With optB86b-vdW on r2SCAN geometries, we obtain for K migration by the vacancy mechanism in RhAl [Pm-3m] (on Rh's site, paired with a vacancy of Rh) (remark: not checked against measurements; an upper bound; activation energies built on it missed their lab check) an E_m (3D) of 3.11 eV and a highest transition-state energy among the impurity hops, referenced to the ground-state impurity–vacancy complex of 0.62 eV.
With PBEsol, we obtain for diffusion of the interstitial C along the Σ5 (310)[001] symmetric tilt grain boundary in fluorite CoSi2 (remark: not checked against measurements) a migration barrier E_m, [001] direction of 1.60 eV and a migration barrier E_m, [1-30] direction of 2.08 eV.